Calculated properties

r2SCAN run on CuZr15O32 (P1), (100) surface (remark: perhaps lowered by a distortion) finished: surface energy σ = 1.33 J m-2
r2SCAN run on La2PRh6 (1 1 0) (No. 225) finished: surface energy σ = 1.56 J m-2
r²SCAN+rVV10 run on ThCr2Ge2C (P4/mmm), (101) surface finished: surface energy σ = 1.69 J m-2
r2SCAN run on RhGaGe (P21/m), (100) surface finished: surface energy σ = 0.70 J m-2
r2SCAN run on TiAl3-type Pd3Tl (1 1 1) finished: surface energy σ = 1.31 J m-2
r2SCAN run on ScMo (P4/nmm), (001) surface finished: surface energy σ = 0.82 J m-2
r²SCAN+rVV10 run on GeN3Ti4 (10-11) (No. 194) finished: surface energy σ = 2.15 J m-2
r2SCAN run on Co4NbZr (3 1 1) (No. 216) finished: surface energy σ = 2.45 J m-2